Calculated properties

NaHSO4 (P21/c), +3.6% shear strain between [100] and [010]; GGA-PBE (remark: doubtful); hole effective mass (harmonic mean over directions) 8.384 m_0